Q: What does r2SCAN with HSE06 band edges give for Ti3Pt on diamond(110) (remark: this method failed its lab check)?
A: The n-type Schottky barrier height is 4.14 eV and the p-type Schottky barrier height is 1.15 eV.

Q: What does r2SCAN with HSE06 band edges give for a CoSi/Si (001) Schottky contact, with segregated Bi (remark: this method failed its lab check)?
A: The n-type Schottky barrier height is 0.44 eV and the p-type Schottky barrier height is 0.68 eV.

Task: estimate the r2SCAN+rVV10 with HSE06 band edges result for SrS (100) (Fm-3m) covered by NbRu (101) (P4/mmm) (remark: this method failed a lab check: a barrier's change between two metals on one substrate).
Answer: n-type Schottky barrier height 0.32 eV and p-type Schottky barrier height 3.09 eV

Q: What does r2SCAN+rVV10 with HSE06 band edges give for CuZn (110)/HfO2 (110) (polar orthorhombic hafnia structure)?
A: The n-type Schottky barrier height is 2.61 eV.

Q: What does r2SCAN with HSE06 band edges give for a Ni2Si/CdZnTe2 (110) Schottky contact (remark: this method failed a lab check: a barrier's change between two contacts on one III–V crystal; this method failed a lab check: a barrier's change between two nitrides or other such compounds on Si or Ge)?
A: The n-type Schottky barrier height is 0.55 eV and the p-type Schottky barrier height is 0.93 eV.

Task: estimate the r2SCAN with hybrid band edges result for InGaP2 with an a-Al0.6P0.4O1.9 overlayer (remark: a learned potential made the glass; this method failed its lab check).
Answer: conduction-edge offset (Al0.6P0.4O1.9 relative to InGaP2) 3.398 eV and valence-edge offset (hole barrier) 3.482 eV

Q: What does r2SCAN+rVV10 with HSE06 band edges give for Ni (111)/TeO2 (101) (paratellurite structure)?
A: The n-type Schottky barrier height is 1.64 eV.

Task: estimate the r2SCAN with HSE06 band edges result for a ScRu/3C-SiC (001) Schottky contact (remark: this method failed its lab check).
Answer: n-type Schottky barrier height 0.52 eV and p-type Schottky barrier height 1.70 eV